clean Ge(001)-2×1, neutral Se atom on Ge's site, 1.28 nm² cell by HSE06-D3(BJ)//r²SCAN+rVV10 (remark: r2SCAN+rVV10 missed its lab check; its electronic state is in doubt; may include the trapping of the dopant's carrier) -> third-layer segregation energy between the dimer rows, referenced to the ninth layer, negative if favourable -0.46 eV